Compound	Symmetry	System	Method	net magnetization [μ_B/atom]
Mg8Gd3CuZn6	P-62m	-	PBE+U	0.41
CuCo5	P-3m1	biaxially strained by +1.6% in the (0001) plane	WC	1.37
BaFeRhSi9	C2/c	-	DFT (PBE)	0.00
Ni6FeCu	Cmmm	-	DFT (PBE)	0.76
AgCuO4	Imma	+2% uniaxial strain along [010], other dimensions held	DFT-LDA	0.01
Al3TiO6	R3	biaxially strained by +0.75% in the (0001) plane	rev-vdW-DF2	0.10
PbGaCo3Mn3	P4mm	-	r2SCAN meta-GGA	1.81
Ni3MnO4	P2/m	(001) biaxial strain, ε_∥ = +2%, ε_⊥ = 0	DFT (PBEsol)	0.00